compound; symmetry; case; theory; remark; result
a CuInP2S6-type monolayer of CuLaP2Se6; -; in a form with no polar shift, on its own relaxed lattice; r2SCAN+rVV10; not checked against measurements; energy relative to the polar form 140.58 meV per 10-atom cell
monoclinic zirconia; P21/c; Sc replacing Zr neighboring Cl replacing O, charge -1, spin 1/2, on the O site with 3 Zr at a mean 2.09 Å, about C1 symmetry, nucleus: Zr with 7 O at 2.07 to 2.28 Å, 3.14 Å from the atom with the most spin; HSE; not checked against measurements; "quadrupole coupling eQVzz/h of ⁹¹Zr -9.27 MHz; field-gradient asymmetry η 0.71"
Mo/o-Hf0.5Zr0.5O2/Mo stack in short circuit ((001)-oriented Pca2_1 film, (110)-oriented metal); -; 8 cation planes thick, ordered alloy, bcc Mo strained to fit the film, abrupt single-domain model, polarization counted from cubic fluorite, polarized from bottom to top, with one O vacancy between cation planes 7 and 8 from the bottom, on a site that is threefold in the bulk, one per 79 Å², neutral cell, planes counted from the interface that the polarization points away from; r2SCAN+rVV10; not checked against measurements; "mean cation Bader charge in cation plane 7 2.57 e; mean cation Bader charge in cation plane 8 2.15 e"
indium phosphide; -; Cr interstitial, at the lowest point of the migration energy curve; HSE; the same calculation in r2SCAN missed its lab check; "relaxation volume (charge +1, Fermi level at the valence band top) 11.5 Å³; relaxation volume (charge +1, Fermi level at the conduction band bottom) 25.7 Å³"